DFT results

We ran PBEsol on an Ag-for-Pd substitution (Ag_Pd) in Zn3Pd2PtZr3 (P31m, trigonal) (1 out of 6) and found that its energy of substitution is 1.42 eV.
When a Sb-for-Sn substitution (Sb_Sn) (next to 3 Ge and 1 Si) in SnGe4Si (Pm, monoclinic) (1 out of 4) is calculated with rev-vdW-DF2 (remark: doubtful: it includes the strain energy of another functional's geometry), the energy of substitution is 0.42 eV.